Calculations on a nearest-neighbor N_O–Ti_Hf pair in m-HfO2 (charge 0, spin 1/2, on the O site with 3 Hf at a mean 2.08 Å, about C1 symmetry, nucleus: O with 1 Ti at 1.87 Å and 2 Hf at 2.12 to 2.19 Å, 2.65 Å from the atom with the most spin) with HSE (remark: this charge is never the stable one) yield an a_iso(¹⁷O) of -13.7 MHz, an anisotropic part b of the ¹⁷O hyperfine interaction (A∥ = a_iso + 2b) of -9.54 MHz, a ¹⁷O quadrupole coupling constant of -1.51 MHz, an asymmetry parameter η of 0.44, a net spin within the atom's Voronoi cell of 0.057 electrons and a N_s↑ − N_s↓ in the atom's PAW sphere of 0.002 electrons.
With HSE, we obtain for a nearest-neighbor F_O–Mg_Zr pair in baddeleyite (ZrO2) (charge 0, spin 1/2, on the O site with 3 Zr at a mean 2.09 Å, about C1 symmetry, nucleus: O with 3 Zr at 2.03 to 2.18 Å, 2.91 Å from the atom with the most spin) (remark: this charge is never the stable one) an a_iso(¹⁷O) of -4.21 MHz, an anisotropic part b of the ¹⁷O hyperfine interaction (A∥ = a_iso + 2b) of -4.68 MHz, a ¹⁷O quadrupole coupling constant of -0.92 MHz, an asymmetry parameter η of 0.55, a net spin within the atom's Voronoi cell of 0.025 electrons and a N_s↑ − N_s↓ in the atom's PAW sphere of 0.001 electrons.
With HSE, we obtain for a nearest-neighbor V_O–H_i pair in theta-Al2O3 (charge 0, spin 1/2, on the O site with 3 Al at a mean 1.79 Å, about Cs symmetry, nucleus: O with 3 Al at 1.76 to 1.87 Å, 3.07 Å from the atom with the most spin) (remark: this charge is never the stable one) an a_iso(¹⁷O) of -14.7 MHz, an anisotropic part b of the ¹⁷O hyperfine interaction (A∥ = a_iso + 2b) of -2.26 MHz, a ¹⁷O quadrupole coupling constant of 3.12 MHz, an asymmetry parameter η of 0.20, a net spin within the atom's Voronoi cell of 0.025 electrons and a N_s↑ − N_s↓ in the atom's PAW sphere of 0.002 electrons.